We ran HSE12s on the (100) surface of tetragonal RbAuS2 (No. 127) (d_slab = 15.3 Å) (remark: doubtful: it includes the strain energy of another functional's geometry) and found that its specific surface energy is 0.18 J m⁻².

When tetragonal SrCuGaN (No. 129) is calculated with HSE06 (remark: doubtful: it includes the strain energy of another functional's geometry), the formation enthalpy is -0.38 eV atom⁻¹.

When a neutral La monovacancy (VLa) (next to 1 Ge, 2 P and 3 Te) in monoclinic La4GePTe2 (No. 10) (32 atoms per supercell) is calculated with HISS, the mean density of states in a window of roughly ±0.4 eV centred on EF is 0.146 states/eV per atom.

When a neutral Ca monovacancy (VCa) (5-fold site) in monoclinic Ca2MnGe2 (No. 12) (30 atoms per supercell) is calculated with PBEsol+DMFT, the maximum long-time d-shell magnetic moment in the paramagnetic phase is 3.237 Bohr magnetons and the maximum instantaneous local moment of a d shell is 3.440 Bohr magnetons.

We ran HSE06 on a slab model of the (10-10) surface of Mg5Cu (~9 Å slab cut parallel to {11-20} of the hexagonal parent structure, with In occupying the outermost Mg sites) and found that its work function Φ is 4.03 eV.

When a neutral Al-on-Sn antisite in Ti2AlSn (P4/mmm) (32-atom cell, from the pure elements) is calculated with PBEsol, the ΔEf is -0.15 eV.

We ran WC on cubic Pt3Al (No. 221) and found that its volume per atom is 14.7 Å^3/atom.

We ran PBEsol on tetragonal Hf8Si (No. 139) (remark: without LO-TO splitting) and found that its highest-frequency Γ mode without LO–TO splitting is 241 cm^-1.

When the (010) surface of Cs4RuO4 (C2/m) (6.6 Å film) is calculated with HISS, the total magnetic moment per atom is 0.22 μB per atom.

When a 2D sheet of rhombohedral BiSb2Te4 (No. 166) (thickness of 2 layers) is calculated with rVV10 (remark: doubtful: differences from other cells or methods may come from unequal k-meshes, smearings or other settings), the energy of cleavage is 0.48 J m⁻².

When a neutral Y vacancy (site 1 of 3) in Y6ScAlN8 (R-3m) (48-atom cell) is calculated with HSE06 (remark: doubtful: the moment doesn't fit the electron count, so bands are partly filled on this k-mesh), the computed largest Eg near the Fermi energy is 1.261 eV, the computed HOMO-LUMO energy gap ΔEHL is 0.000 eV, the total magnetic moment per cell is 2.5 Bohr magnetons and the max. atomic spin moment ms is 0.456 Bohr magnetons.

When CaMgAl4 (F-43m) is calculated with HSE06, the mean density of states in a window of roughly ±0.4 eV centred on EF is 0.404 states/eV per atom.

When a neutral Br vacancy (3-fold site) in SrClBr (Pm) (24-atom cell) is calculated with HSE06, the computed largest Eg near the Fermi energy is 4.133 eV, the computed HOMO-LUMO energy gap ΔEHL is 0.938 eV, the total magnetic moment per cell is 1 Bohr magnetons and the max. atomic spin moment ms is 0.036 Bohr magnetons.

When triclinic Mg4ZnSTe2Se2 (No. 1) is calculated with SevenNet-l3i5 (machine-learned potential), the incompressibility is 41 GPa.

We ran r²SCAN on the (100) surface of tetragonal MoGeSi (No. 129) (d_slab = 8.5 Å) and found that its nearest-neighbor distance averaged over all atoms is 2.514 Å, its geometric slab thickness excluding atomic radii is 6.938 Å and its minimum distance between any two atoms is 2.418 Å.

When a (11-20) film of TiTaZnC (about 9 Å thick (on the ordered crystal's own axes)) is calculated with BLYP, the work function Φ is 3.05 eV.

When monoclinic MgAgF4 (No. 14) is calculated with HSE12, the mean density of states in a window of roughly ±0.4 eV centred on EF is 0.192 states/eV per atom.

When a neutral In antisite on the Nb site (InNb) in tetragonal NbCuIn2 (No. 123) (supercell size: 32 atoms, reference: pure elements) is calculated with PBEsol, the ΔEf is 2.11 eV.

We ran MACE-MPA-0 (machine-learned potential) on the (100) surface of orthorhombic ScZr2Co (No. 62) (d_slab = 6.2 Å) and found that its specific surface energy is 1.67 J m⁻².

When K substituting for Ba (14-fold site) in Ba5P4 (Cmce) (1 in 20) is calculated with r²SCAN, the ΔE_sub is 1.48 eV.

When cubic Nb8Mn5Fe3 (No. 221) is calculated with HSE06 (remark: doubtful: it includes the strain energy of another functional's geometry), the formation enthalpy is 0.42 eV atom⁻¹.

When the (010) surface of monoclinic Au2GaTe3 (No. 9) (d_slab = 13.1 Å) is calculated with HSE06 (remark: doubtful: it includes the strain energy of another functional's geometry), the specific surface energy is 0.27 J m⁻².

When the (100) surface of monoclinic In5GaSb6 (No. 5) (d_slab = 20.5 Å) is calculated with PBEsol+D3(BJ), the ionization potential is 4.40 eV.

When a (100) film of FeCo4Ge (about 15 Å thick (on the ordered crystal's own axes), with Pt for the outermost Co) is calculated with LDA, the total magnetic moment per atom is 1.03 μB per atom.

We ran r²SCAN on the (010) surface of monoclinic Ca2RuSi2 (No. 12) (d_slab = 6.4 Å) and found that its nearest-neighbor distance averaged over all atoms is 2.581 Å, its geometric slab thickness excluding atomic radii is 4.974 Å and its minimum distance between any two atoms is 2.263 Å.

We ran HSE12s on a Ni atom occupying a Li lattice site (NiLi) in a sheet of LiH2N (12.5% Ni substitution) (remark: doubtful: the cells may differ in a second way, such as a distortion that only some of them made, so their differences needn't come from the stated change) and found that its computed largest Eg near the Fermi energy is 2.772 eV and its computed HOMO-LUMO energy gap ΔEHL is 2.772 eV.

We ran SOGGA on the (110) surface of tetragonal Pd5CuIn4 (No. 123) (d_slab = 9.1 Å) (remark: doubtful) and found that its mean density of states in a window of roughly ±0.2 eV centred on EF is 0.474 states/eV per atom.

When the (100) surface of tetragonal Sc2ZrIn (No. 119) (d_slab = 8.7 Å) is calculated with PBEsol, the work function Φ is 3.57 eV.

We ran PBEsol on a neutral Ni vacancy (next to 6 S) in a sheet of Ni2SeS3 (36-atom cell, from the pure elements) and found that its ΔEf is 2.56 eV.

We ran PBEsol on a neutral Se monovacancy (VSe) (3-fold site) in orthorhombic BaCu4Se3 (No. 63) (supercell size: 32 atoms, reference: pure elements) and found that its ΔEf is 2.29 eV.

When the (001) surface of triclinic V3W3Mo (No. 2) (d_slab = 12.1 Å) is calculated with r²SCAN, the nearest-neighbor distance averaged over all atoms is 2.574 Å, the geometric slab thickness excluding atomic radii is 11.30 Å and the minimum distance between any two atoms is 2.453 Å.

When the (100) surface of monoclinic Cd2Zn3S5 (No. 5) (d_slab = 4.4 Å) is calculated with PBEsol, the electron affinity is 5.00 eV.